Simulation summary

Cd2SSe (space group P4/mmm) by DFT-LDA → density of states within about 0.2 eV of the Fermi level 0.248 states/eV per atom, mean Fermi velocity 3.624 10⁵ m/s
Y2AsSb (space group P3m1) by SOGGA → density of states within about 0.2 eV of the Fermi level 0.189 states/eV per atom
tetragonal AlRh2W (space group P4/mmm, No. 123), ε_biax = -2% in the (100) plane by DFT (PBEsol) → density of states within about 0.2 eV of the Fermi level 0.295 states/eV per atom, mean Fermi velocity 6.230 10⁵ m/s, energy relative to the unstrained cell 19.05 meV/atom, mean in-plane stress, positive in tension -11.33 GPa
hexagonal AlMnNb (space group P6_3/mmc, No. 194) by DFT (PBEsol) → density of states within about 0.2 eV of the Fermi level 0.725 states/eV per atom, spin polarisation near the Fermi level -23.32 %, largest spin moment on one atom 2.370 μB, magnetocrystalline anisotropy (positive for an easy axis) 0.026 meV/atom, magnetocrystalline anisotropy per volume (positive for an easy axis) 0.286 MJ/m³, orbital moment of the most magnetic element 0.039 μB
Cd2HgSe3 (space group I4/mmm) by v2-sregTM → density of states within about 0.2 eV of the Fermi level 0.321 states/eV per atom
monoclinic Co2Cu3Pt3 (space group Pm, No. 6), lattice parameters set to Co2Cu3Ni3 values by DFT (r2SCAN) → density of states within about 0.2 eV of the Fermi level 0.637 states/eV per atom, spin polarisation near the Fermi level -52.64 %, largest spin moment on one atom 1.954 μB
cubic Ag7Co (space group Fm-3m, No. 225), lattice parameters set to CoPd7 values by HSE12 → density of states within about 0.2 eV of the Fermi level 0.219 states/eV per atom, spin polarisation near the Fermi level 0.73 %, largest spin moment on one atom 2.046 μB
tetragonal AgCu3Zn4 (space group P4/mmm, No. 123), +1.5% strain along [001], no Poisson relaxation by DFT (PBEsol) → density of states within about 0.2 eV of the Fermi level 0.260 states/eV per atom, energy relative to the unstrained cell 1.225 meV/atom, uniaxial stress, positive in tension 1.900 GPa